We ran G0W0 from r²SCAN (with r²SCAN's spin-orbit coupling added) on monoclinic CdLi4P2 (Cc, No. 9) and found that its calculated least direct gap by G0W0 with spin-orbit coupling is 2.10 eV and its calculated excess of the least direct gap over the band gap by G0W0 with spin-orbit coupling is 0.00 eV.
When BaRe2O8 (Fddd) is calculated with G0W0 from r²SCAN (with r²SCAN's spin-orbit coupling added), the calculated least direct gap by G0W0 with spin-orbit coupling is 6.95 eV and the calculated excess of the least direct gap over the band gap by G0W0 with spin-orbit coupling is 0.02 eV.
We ran G0W0 from r²SCAN (with r²SCAN's spin-orbit coupling added) on triclinic GeTeO5 (P-1, No. 2) and found that its calculated least direct gap by G0W0 with spin-orbit coupling is 4.81 eV and its calculated excess of the least direct gap over the band gap by G0W0 with spin-orbit coupling is 0.11 eV.
When YNb3O6 (P6322) is calculated with G0W0 from r²SCAN (with r²SCAN's spin-orbit coupling added), the calculated least direct gap by G0W0 with spin-orbit coupling is 2.19 eV and the calculated excess of the least direct gap over the band gap by G0W0 with spin-orbit coupling is 0.02 eV.
We ran G0W0 from r²SCAN (with r²SCAN's spin-orbit coupling added) on rhombohedral CdTe (R3m, No. 160) and found that its calculated least direct gap by G0W0 with spin-orbit coupling is 1.64 eV and its calculated excess of the least direct gap over the band gap by G0W0 with spin-orbit coupling is 0.00 eV.
When orthorhombic AcSeS (Pnma, No. 62) is calculated with G0W0 from r²SCAN (with r²SCAN's spin-orbit coupling added), the calculated least direct gap by G0W0 with spin-orbit coupling is 2.31 eV and the calculated excess of the least direct gap over the band gap by G0W0 with spin-orbit coupling is 1.25 eV.
We ran G0W0 from r²SCAN (with r²SCAN's spin-orbit coupling added) on rhombohedral KIO3 (R3c, No. 161) and found that its calculated least direct gap by G0W0 with spin-orbit coupling is 5.05 eV and its calculated excess of the least direct gap over the band gap by G0W0 with spin-orbit coupling is 0.00 eV.
We ran G0W0 from r²SCAN (with r²SCAN's spin-orbit coupling added) on triclinic Al2Au2SrBa2O5 (P1, No. 1) and found that its calculated least direct gap by G0W0 with spin-orbit coupling is 0.74 eV and its calculated excess of the least direct gap over the band gap by G0W0 with spin-orbit coupling is 0.11 eV.